V$_{3}$SiS$_{6}$ (P6$_{3}$/mcm)
functional: r2SCAN meta-GGA
in-plane (ab) electron effective mass: 1.8 m₀
electron m* (∥ c): 1.0 m₀